Calculated properties

| crystal | symmetry | system | method | remark | result |
|---|---|---|---|---|---|
| β-Si3N4 | P63/m | neutral Si vacancy, 28-atom cell, N-rich | LAK | doubtful: it includes the strain energy of another functional's geometry | formation energy E_f 8.86 eV |
| HgZn3Te4 | Amm2, No. 38 | substitutional Sb on the Te site (Sb_Te) (next to 2 Hg and 2 Zn), 12.5% Sb-doped | GGA-PBEsol | - | lattice parameter along the a axis 4.319 Å; b-axis lattice constant 8.770 Å; unit-cell edge length c 12.39 Å; average of the 4 shortest interatomic distances from the doping site 2.633 Å; volumetric strain based on volume per atom -0.659 % |
| (11-20)-oriented hexagonal perovskite CsMgCl3 surface | - | 11.2 Å thick layer | GGA-PBE | - | surface energy σ 0.15 J/m^2 |
| Ruddlesden-Popper Ba2PbO4 | I4/mmm | (001) surface, 6.6 Å film | PBE0@PBE | - | EA 1.81 eV |
| (001)-oriented FeSi-type CoSi surface | - | 4.4 Å thick layer | GGA-PBE | - | surface energy σ 1.85 J/m^2 |
| CuSnO2 | P4mm, No. 99 | - | SevenNet-l3i5 (machine-learned potential) | doubtful: it includes the strain energy of another functional's geometry | heat of formation -0.85 eV per atom |
| Pt2Al3 | P-3m1, No. 164 | neutral Al-site vacancy (V_Al) (11-fold site), biaxially strained by -0.8% in the (0001) plane, cell of 30 atoms | GGA-PBEsol | - | mean outward NN displacement Δr around the defect -0.044 Å; maximum host-atom displacement Δr_max 0.171 Å |
| CdCl2 | P-4m2, No. 115 | - | PBE+D3(BJ) | doubtful | unit-cell edge length c 5.241 Å |